Simulation summary

Compound & System & Method & Remark & Result \\
\hline
reaction Ru(C2H5)Cp(CO)2* → Ru(C2H4)Cp(CO)2* + H* on Ru(10-11) & - & harmonic transition-state theory on rev-vdW-DF2 & this method missed its lab check on barriers; the barrier may be far too high, as the path may not begin at the reactant's lowest pose & lg(k_fwd/s⁻¹) at 200 °C 5.7; lg(k_fwd/s⁻¹) at 300 °C 6.9; lg(k_fwd/s⁻¹) at 400 °C 7.8 \\
the reaction Ir(CH2CHCH2)(CO)3* → Ir(CH2CHCH2)(CO)2* + CO* on Ir(111) precovered with 3.1 CH2CHCH2 per nm² & 1.61 nm² cell & harmonic transition-state theory on optB88-vdW//rev-vdW-DF2 & the same calculation in rev-vdW-DF2 missed its lab check on clean surfaces' barriers; a bond is so stretched that an adsorbate may be little more than its pieces; a ligand is bound by another atom than usual; may be too fast, as any rise to the separated fragments isn't counted & lg(k_fwd/s⁻¹) at 200 °C 11.7; lg(k_fwd/s⁻¹) at 300 °C 12.0; lg(k_fwd/s⁻¹) at 400 °C 12.1 \\
surface reaction AlBrI* → AlBr* + I* on aluminum-terminated D023-ZrAl₃(110) & - & harmonic transition-state theory on r²SCAN+rVV10//rev-vdW-DF2 & the same calculation in rev-vdW-DF2 missed its lab check on barriers & lg(k_fwd/s⁻¹) at 200 °C 10.8; lg(k_fwd/s⁻¹) at 300 °C 11.1; lg(k_fwd/s⁻¹) at 400 °C 11.3; log10 of the reverse rate constant in s⁻¹ at 300 °C, per site at unit coverages 10.9 \\
the reaction SiH4* + Br* → SiH3* + HBr* on Si-terminated tetragonal WSi2(112) precovered with 6.4 Br per nm² & 1.24 nm² cell & harmonic transition-state theory on rev-vdW-DF2 & this method missed its lab check on clean surfaces' barriers; the surface itself rearranges; the layer rearranges into a higher form than its reference, and a lower one may exist; the layer has a lower arrangement that the search missed; the barrier may be too high, as the path starts above the reactants' lowest state & log10 of the forward reaction rate per site in s⁻¹ at unit coverages and 200 °C -10.8; log10 of the forward reaction rate per site in s⁻¹ at unit coverages and 300 °C -6.8; log10 of the forward reaction rate per site in s⁻¹ at unit coverages and 400 °C -4.0 \\
dissociation of adsorbed HCl into adsorbed Cl and H on Si-terminated PtSi(011) (lattice axes ordered b < a < c) precovered with 10.1 F per nm² & periodic surface cell of 1.58 square nanometres & harmonic transition-state theory on r²SCAN+rVV10//rev-vdW-DF2 & the same calculation in rev-vdW-DF2 missed its lab check on clean surfaces' barriers; the surface itself rearranges; the layer rearranges into a lower form than its reference; an adsorbed state may be short-lived; the layer has a lower arrangement that the search missed; the barrier may be far too high, as the path may not begin at the reactant's lowest pose; counts from the reactant's rearranged layer; the top may be too high, as its layer is in a higher form than the reactant's; may include a further rebuilding of the surface; the saddle is mainly another motion than the bond's breaking & lg(k_fwd/s⁻¹) at 200 °C 6.0; lg(k_fwd/s⁻¹) at 300 °C 6.8; lg(k_fwd/s⁻¹) at 400 °C 7.4 \\
reaction H2* → 2 H* on Al-terminated RuAl(100) precovered with 3.7 N(CH3)2 per nm² & periodic surface cell of 1.07 square nanometres & harmonic transition-state theory on optB88-vdW//rev-vdW-DF2 & the same calculation in rev-vdW-DF2 missed its lab check on clean surfaces' barriers; the layer rearranges into a lower form than its reference; the layer has a lower arrangement that the search missed; counts from the reactant's rearranged layer & lg(k_fwd/s⁻¹) at 200 °C -0.2; lg(k_fwd/s⁻¹) at 300 °C 1.5; lg(k_fwd/s⁻¹) at 400 °C 2.6 \\
adsorbed CH₃CH → adsorbed CH₂CH + adsorbed H on θ-CuAl₂(101) with Al/Cu termination & - & harmonic transition-state theory on r²SCAN+rVV10//rev-vdW-DF2 & the same calculation in rev-vdW-DF2 missed its lab check on barriers & lg(k_fwd/s⁻¹) at 200 °C 2.3; lg(k_fwd/s⁻¹) at 300 °C 4.1; lg(k_fwd/s⁻¹) at 400 °C 5.4; log10 of the reverse rate constant in s⁻¹ at 300 °C, per site at unit coverages 2.5 \\
F elimination from adsorbed SiF₃ to adsorbed SiF₂ on Si-terminated ZrSi₂(021) (lattice axes c < a < b) & - & harmonic transition-state theory on optB88-vdW//rev-vdW-DF2 & the same calculation in rev-vdW-DF2 missed its lab check on barriers; the barrier may be too low, as DFT didn't follow the whole path & lg(k_fwd/s⁻¹) at 200 °C 1.9; lg(k_fwd/s⁻¹) at 300 °C 3.9; lg(k_fwd/s⁻¹) at 400 °C 5.2; log10 of the reverse rate constant in s⁻¹ at 300 °C, per site at unit coverages 4.8 \\
dissociation of adsorbed SiH₂Cl₂ into adsorbed SiH₂Cl and Cl on the F-covered, Si-terminated TaSi₂(101̄2) surface (15.7 F nm⁻²) & periodic surface cell of 1.53 square nanometres & harmonic transition-state theory on RPBE//rev-vdW-DF2 & the surface itself rearranges; the layer rearranges into a lower form than its reference; it may split as it lands; the layer has a lower arrangement that the search missed; counts from the reactant's rearranged layer; the top may be too high, as its layer is in a higher form than the reactant's; the search may have missed a lower arrangement of the layer; may include a further rebuilding of the surface; the reactant is unbound in this method, so this means little & lg(k_fwd/s⁻¹) at 200 °C -28.0; lg(k_fwd/s⁻¹) at 300 °C -21.1; lg(k_fwd/s⁻¹) at 400 °C -16.2 \\
the reaction N2O* → NO* + N* on Mo(110) precovered with 2.7 CH2CHCH2 per nm² & 1.12 nm² cell & harmonic transition-state theory on RPBE//rev-vdW-DF2 & an adsorbed state may be short-lived; it may split as it lands & lg(k_fwd/s⁻¹) at 200 °C 8.3; lg(k_fwd/s⁻¹) at 300 °C 9.1; lg(k_fwd/s⁻¹) at 400 °C 9.7 \\
Cp–SiH₃ bond breaking, cyclo[CH(SiH₃)CHCHCHCH]* → (Cp)* + SiH₃*, on Ni/Si-terminated NiSi (010) (lattice parameters b < a < c) & - & harmonic transition-state theory on rev-vdW-DF2 & this method missed its lab check on barriers & lg(k_fwd/s⁻¹) at 200 °C 0.1; lg(k_fwd/s⁻¹) at 300 °C 2.5; lg(k_fwd/s⁻¹) at 400 °C 4.2; log10 of the reactive sticking probability at 300 °C 0.0 \\
Langmuir–Hinshelwood step Al(N(CH₃)₂)2* + NiCl₂* → Al(N(CH₃)₂)2Cl* + NiCl* on the Al-terminated Ni₂Al₃(101̄1) slab & - & harmonic transition-state theory on rev-vdW-DF2 & this method missed its lab check on barriers & log10 of the forward reaction rate per site in s⁻¹ at unit coverages and 200 °C 6.2; log10 of the forward reaction rate per site in s⁻¹ at unit coverages and 300 °C 7.3; log10 of the forward reaction rate per site in s⁻¹ at unit coverages and 400 °C 8.0; log10 of the reverse rate constant in s⁻¹ at 300 °C, per site at unit coverages 2.7 \\
SiH₃Cl* → SiH₃* + Cl* elementary reaction on Si-terminated IrSi ((011) facet, axes b < a < c) with an Ir precoverage of 19.1 per nm² & periodic surface cell of 1.57 square nanometres & harmonic transition-state theory on r²SCAN+rVV10//rev-vdW-DF2 & the same calculation in rev-vdW-DF2 missed its lab check on clean surfaces' barriers; it may split as it lands; the path may rise further; only an estimate, as no saddle converged; may be too fast, as any rise to the separated fragments isn't counted; a reactant or product has no intact minimum; further bonds break past the saddle & lg(k_fwd/s⁻¹) at 200 °C 9.8; lg(k_fwd/s⁻¹) at 300 °C 10.1; lg(k_fwd/s⁻¹) at 400 °C 10.3 \\
H loss from adsorbed Mo(NH₃)(PF₃)₄ to give Mo(NH₂)(PF₃)₄* and H* on β-Mo₂N(001) with Mo/N termination & - & harmonic transition-state theory on r²SCAN+rVV10//rev-vdW-DF2 & the same calculation in rev-vdW-DF2 missed its lab check on barriers & lg(k_fwd/s⁻¹) at 200 °C 7.3; lg(k_fwd/s⁻¹) at 300 °C 8.2; lg(k_fwd/s⁻¹) at 400 °C 8.8; log10 of the reverse rate constant in s⁻¹ at 300 °C, per site at unit coverages -9.2 \\
reaction Ti(CH3)2Cp2* → Ti(CH2)(CH3)Cp2* + H* on Si/Ti-terminated C54-TiSi2(131) (axes a < b < c) & - & harmonic transition-state theory on rev-vdW-DF2 & this method missed its lab check on barriers; the barrier may be too low, as DFT didn't follow the whole path & lg(k_fwd/s⁻¹) at 200 °C 5.5; lg(k_fwd/s⁻¹) at 300 °C 6.7; lg(k_fwd/s⁻¹) at 400 °C 7.5; log10 of the reactive sticking probability at 300 °C 0.0 \\
the reaction CH3O* → CH3* + O* on Al-terminated NiAl(100) & - & harmonic transition-state theory on optB88-vdW//rev-vdW-DF2 & the same calculation in rev-vdW-DF2 missed its lab check on barriers & lg(k_fwd/s⁻¹) at 200 °C -0.8; lg(k_fwd/s⁻¹) at 300 °C 1.8; lg(k_fwd/s⁻¹) at 400 °C 3.6; log10 of the reverse rate constant in s⁻¹ at 300 °C, per site at unit coverages -11.4 \\